Crystal, Theory, Remark, Adsorption energy (negative values indicate binding) [eV], "Formation energy ΔE_f with respect to solid aluminum and gaseous CH4, HCl and H2 [eV]"
Al(CH3)2Cl/Al3Sc(111) with mixed Al/Sc termination, r2SCAN+rVV10//rev-vdW-DF2, "the same calculation in rev-vdW-DF2 missed its lab check; some starts fell apart, so it may be short-lived", -1.50, -1.28